* hexagonal-diamond Ge [P63/mmc], In substituting for Ge, 1 in 36: SevenNet-l3i5 (machine-learned potential) substitution energy E_sub 0.48 eV
* PtIn2 [Fm-3m], Bi substituting for In, 1 in 16: GGA-PBE density of states within about 0.4 eV of the Fermi energy 0.426 states/eV per atom
* Li2TaNbO6 [R-3]: MACE-MPA-0 (machine-learned potential) G_H 95.42 GPa, aggregate Young's modulus Y (VRH) 233.7 GPa, highest zone-center phonon frequency of the computed cell 883.0 cm-1, ν_H 0.224, polycrystalline longitudinal elastic wave velocity v_l 6.816 km/s, transverse acoustic velocity v_T in polycrystalline form 4.063 km/s
* SnGe₅ [P3m1], In_Sn, 1 out of 4: DFT-LDA substitution energy E_sub 0.22 eV